DFT results

Ti6IrBi (space group Pm-3) (at 6 GPa) was studied in PET-OMat-S (machine-learned potential), where its volume equals 16.4 Å^3/atom.
Zr6CN4O (space group C2) was studied in GGA-PBEsol, where its volume equals 12.0 Å^3/atom.